First-principles data

1. Ca2Pd2Zn [Immm]: GGA-PBEsol magnetic moment per atom 0.00 μB per atom
2. Bi4O9Y2 [C222]: HSE magnetic moment per atom 0.00 μB per atom
3. BCa2IN2 [R-3m]: r²SCAN magnetic moment per atom 0.00 μB per atom
4. S4Tl6Zn [P6_3mc]: r2SCAN+rVV10 magnetic moment per atom 0.00 μB per atom
5. BeLi2Si [P6_3/mmc]: GGA-PBE magnetic moment per atom 0.00 μB per atom
6. CF2HfTi [P3m1]: r2SCAN+rVV10 magnetic moment per atom 0.00 μB per atom
7. AlScTc2 [Fm-3m]: r²SCAN magnetic moment per atom 0.00 μB per atom
8. SbSe2Tl [R3m]: r2SCAN+rVV10 magnetic moment per atom 0.00 μB per atom